Simulation summary

PBEsol run on tetragonal CaHfN2 (No. 122) finished: c13 = 99.34 GPa, c33 = 77.63 GPa, c44 = 62.76 GPa, νH = 0.355, longitudinal sound velocity vl (polycrystalline) = 4.339 km/s, S-wave velocity of the polycrystalline material = 2.058 km/s
r²SCAN run on orthorhombic Mg2NiO3 (No. 71), -1% [100] uniaxial strain finished: magnetic moment = 0.0 μB/atom